Simulation summary

La₃RhPtAu₄ intermetallic [Amm2]
functional: r2SCAN meta-GGA
shear modulus G: 11 GPa
Young's modulus: 31 GPa

Hf₃Co₂IrSn₃ intermetallic [P-62m]
functional: r2SCAN meta-GGA
shear modulus G: 78 GPa
Young's modulus: 200 GPa

titanium technetium silicide Ti₄TcSi₃ [I4/mcm]
functional: r2SCAN meta-GGA
shear modulus G: 122 GPa
Young's modulus: 297 GPa

yttrium gallium silicide YGaSi [I-4m2]
functional: r2SCAN meta-GGA
shear modulus G: 59 GPa
Young's modulus: 147 GPa

GeNa₂S₃ [Cc]
functional: r2SCAN+rVV10
shear modulus G: 12 GPa
Young's modulus: 31 GPa

Cs₂GeMg₄Sb₂ [I4/mmm]
functional: r2SCAN meta-GGA
shear modulus G: 18 GPa
Young's modulus: 42 GPa

niobium nickel phosphide NbNiP [Pnma]
functional: r2SCAN meta-GGA
shear modulus G: 105 GPa
Young's modulus: 273 GPa

titanium oxide TiO [P-62m]
functional: r2SCAN meta-GGA
shear modulus G: 145 GPa
Young's modulus: 360 GPa